Computed values

amorphous Si3N4 functionalized with NH2 (4.3/nm²) and NH (4.3/nm²), etch step (*N)2(*NH)SiF + HF(g) → (*N)(*NH)SiF2 + *NH (HF breaking the Si-N back bond (to *N), with a neighbouring group of the surface as the proton's relay), Si site with initial bond lengths Si-F 1.61 Å and Si-N 1.70, 1.78, 1.82 Å, breaking the 1.82 Å bond, 1.16 nm² cell; r2SCAN+rVV10 (remark: one patch of a glass that a learned potential made; one site of one small amorphous model; the surface is metastable, as it has a lower form); zero-point correction to the activation barrier (from an intermediate) -0.14 eV; ZPE correction to E_TS (referenced to the separated reactants) 0.08 eV; zero-point contribution to the adsorption energy of the reactant 0.09 eV
gas-phase ion-pair formation e⁻ + HfI(NMe2)2 → HfI(NMe2)⁻ + NMe2⁺ (rearranged) + e⁻; r2SCAN-D4//ωB97X-D3(BJ) (remark: not checked against measurements); 0 K thermochemical limit for the reaction 9.25 eV
chlorinated rutile TiO2(110), with 2.6 terminal Cl and 2.6 bridging Cl per nm², O atom (bonded to Ru; one of 2 alike) of intact adsorbed RuO4, 0.87 nm⁻² coverage; r2SCAN ΔSCF on r2SCAN+rVV10 geometries (remark: not checked against measurements; less sure, as electrons probably drifted into a level that the hole pulls down); chemical shift ΔE_b of the oxygen 1s binding energy relative to oxygen bonded to ruthenium in RuO4 vapour -1.26 eV; electronic relaxation part of the oxygen 1s XPS shift, referenced to O attached to Ru in RuO4 vapour -2.59 eV
gas-phase reaction Ir(acac)(CO)2 + PH3 → Ir(PH2)(CO)2 + acacH, Hacac: acetylacetone (enol), acac: acetylacetonate; ωB97M-V//ωB97X-D3(BJ) (remark: this method missed its lab check on transition metals' reaction enthalpies); ΔH_rxn at 298 K 147.2 kJ mol⁻¹; ΔG_rxn (100 °C, 1 bar) 129.1 kJ mol⁻¹; ΔG_rxn (200 °C, 1 bar) 124.0 kJ mol⁻¹; ΔG_rxn (300 °C, 1 bar) 118.9 kJ mol⁻¹; ΔG_rxn (400 °C, 1 bar) 113.7 kJ mol⁻¹
cubic GaP (gallium monophosphide) in F-43m, Ni interstitial at the Ga-core Lomer dislocation, Burgers vector 1/2⟨110⟩, line along ⟨110⟩, glide plane (001), core structure: 5/7 ring, one defect per 15.4 Å of line; DFT-r2SCAN (remark: the crystal between the cell's cores is strongly sheared); nearest-neighbor distance of Ni at the dislocation core, charge state +1 2.25 Å; Loewdin partial charge of the nickel atom at the dislocation core, for overall defect charge +1 0.69 e; local magnetic moment of Ni at the dislocation core, charge state +1 (Hirshfeld partitioning) 0.72 μ_B; distance from the dislocation core center to the most stable site, q = +1 0.9 Å; excess Voronoi cell volume in the defect-free core at its preferred segregation site (charge state +1) 9.1 %
a 3-atom Re cluster on Ag(111), lowest form found, unreacted with the surface; DFT-PBEsol (remark: the same calculation in r2SCAN+rVV10 missed its lab check); binding energy per atom relative to isolated adatoms (positive = bound) 2.60 eV; single-atom removal energy, referenced to an isolated adatom on the surface 4.12 eV; E_form per atom (vs. bulk metal) 3.71 eV; per-atom atomisation energy of the adsorbed cluster into gas-phase atoms, leaving the clean slab 5.08 eV
single indium adatom on the clean tantalum-terminated (0001) surface of θ-TaN; transition-state theory on rev-vdW-DF2 (remark: the same calculation in r2SCAN+rVV10 missed its lab check on barriers; only a scale, as the barrier is under 3 kT); per-path rate constant for hopping in the lowest-barrier direction at 100 °C 1.1e+11 s⁻¹; per-path rate constant for hopping in the lowest-barrier direction at 250 °C 2.3e+11 s⁻¹; per-path rate constant for hopping in the lowest-barrier direction at 400 °C 3.5e+11 s⁻¹
AlN(0001) carrying 0.75 F per outermost Al atom, with 3.0 N/nm² each replaced by 3 F, removal of one surface atom as AlF3(g), simulation cell with a 1.00 nm² cross-section parallel to the surface; RPBE//r2SCAN+rVV10 (remark: not checked against measurements; a rebuilt layer, which a real surface needn't reach; an upper bound; the polar slab has an unscreened field); lowest removal energy found among the sites, with any ligands supplied by the surface 1.14 eV